DFT results

Crystal	System	Theory	Remark	Result
a-InGaZnO (In:Ga:Zn = 1:1:2)	In atom (bonded to 5 O and 1 H; to 6 O without the defect; 1.91 Å from the defect) at an O vacancy holding two H (charge 0; as two H on metals; the missing O was bonded to 2 In and 2 Zn; nearest metals Zn at 1.8 Å, In at 2.2 Å, In at 2.4 Å, Zn at 2.6 Å and Ga at 3.3 Å)	HSE06 on r²SCAN geometries	such values missed their lab check, which had only other elements; a learned potential made the glass	quadrupole coupling C_Q of ¹¹⁵In -199 MHz
a-InGaZnO (In:Ga:Zn = 10:1:1)	In atom (with a share of the trapped electrons; neighbours O at 2.16, 2.21, 2.21 and 2.35 Å; nearest metal In at 3.00 Å; 1.96 Å from the defect) at an O vacancy (charge 0; the missing O was bonded to 4 In; nearest metals In at 1.7 Å, In at 2.0 Å, In at 2.5 Å, In at 2.9 Å and Zn at 3.7 Å)	r2SCAN	such values missed their lab check, which had only other elements; a learned potential made the glass; the sign means little, as η is near 1	quadrupole coupling C_Q of ¹¹⁵In 267 MHz; field-gradient asymmetry η 0.97
a-InGaZnO (In:Ga:Zn = 3:2:1)	In atom (bonded to 6 O at 2.11 to 2.25 Å), defect-free, quenched sample 3	r²SCAN with semicore states	such values missed their lab check, which had only other elements; a learned potential made the glass	quadrupole coupling C_Q of ¹¹⁵In 224 MHz
non-crystalline In-Ga oxide of metal composition In:Ga = 3:1	In atom (bonded to 6 O; 3.01 Å from the defect) at an O vacancy with one H 2.3 Å away (charge -1; as H on metal; the missing O was bonded to 4 In; the metals nearest to the vacant site are Ga at 1.6 Å, In at 2.2 Å, In at 2.3 Å, In at 2.6 Å and In at 3.7 Å)	LAK on r²SCAN geometries	such values missed their lab check, which had only other elements; a learned potential made the glass; it may ionize in a larger cell; metals trap two of the electrons, and in HSE06 such forms are almost never as stable as charge +1	quadrupole coupling C_Q of ¹¹⁵In 219 MHz